2H-WSe2 (P63/mmc) substitutionally doped with tantalum to 3.2×10²⁰ cm⁻³ (2% of the tungsten sites), layered crystal in bulk form, neutral dopant superlattice, r2SCAN+rVV10 cell parameters of the undoped host, SOC excluded; LAK on r2SCAN+rVV10 geometries (remark: not checked against measurements); energy of the conduction valley at 0.25 of the way from K to H relative to the band edge (undoped host): 0.260 eV; change on doping in the energy of the conduction valley at 0.25 of the way from K to H relative to the band edge: -0.002 eV; depth of the valence valley at K below the valence band edge (undoped host): 0.223 eV; change on doping in the depth of the valence valley at K below the valence band edge: -0.019 eV
thermal ALD of Mo on Mo(110) from MoOCl3, then B2H6, doses: 10 Pa for 2 s then 100 Pa for 10 s, with 5 s purges; a mean-field microkinetic model on r2SCAN+rVV10//rev-vdW-DF2 (worse than guessing on published processes) (remark: this model missed its lab check; self-limited growth, with solid MoB2 favoured); net areal density of Mo atoms added per cycle at 200 °C: 2.2 atoms/nm²
Sr-site-substituted SrTiO3 in the perovskite structure (3 Ba per 4 f.u.), lowest arrangement found, (110) film at +2% biaxial strain, space group Pm, pseudocubic axes a ≤ b; DFT (PBEsol) (remark: not checked against measurements; for one orientation of the dopants; the cell is polar, so this may be a frozen ferroelectric's response; omits the quantum motion that keeps real SrTiO3 non-polar; includes local shifts around the defects); point-charge polarization with formal ionic charges: 28.2 μC/cm2
w-GaN:B with B at 4.17% of cation sites, (0001) film, biaxial strain ε = -2%, one quasi-random cation arrangement in a Ga46B2N48 cell; r2SCAN+rVV10 (remark: this method missed its lab check); ε∞ perpendicular to c: 5.23; high-frequency relative permittivity ε∞ along c: 5.58